MgPt3(SO4)6 (R3), at 300 K by r2SCAN -> lattice thermal conductivity (kL) 1.3 W/(m·K), lattice contribution to thermal conductivity in the isotopically pure limit 1.3 W/(m·K), lattice thermal conductivity κL for 100 nm grains 1.0 W/(m·K), lattice heat diffusivity 0.62 mm²/s, heat-capacity-weighted mean anharmonic linewidth relative to frequency (%) 2.5